1. Ga$_{2}$CuS$_{4}$ (I$\bar{4}$): r2SCAN+rVV10 (remark: doubtful: it includes the strain energy of another functional's geometry) energy of formation -0.69 eV/atom
2. ordered Cs$_{1.5}$K$_{0.5}$S (P$\bar{4}$m2): PET-OMAD-S (machine-learned potential) energy of formation -1.06 eV/atom
3. AgRbTe (P$\bar{6}$m2): DFT-PBEsol energy of formation -0.61 eV/atom
4. Nb$_{2}$Mg$_{2}$Se$_{7}$ (C2/m): r2SCAN+rVV10 energy of formation -0.83 eV/atom
5. SnPbSi2O8 (Cmm2): DFT (LDA) energy of formation -2.25 eV/atom
6. MgPb2Sn2S5 (R3m): PET-OMat-S (machine-learned potential) energy of formation -0.64 eV/atom
7. Pt$_{5}$Ti$_{3}$ (P4/mmm): DFT (LDA) (remark: doubtful: it includes the strain energy of another functional's geometry) energy of formation -0.92 eV/atom
8. MoTa (Fd$\bar{3}$m): DFT (r2SCAN) energy of formation -0.09 eV/atom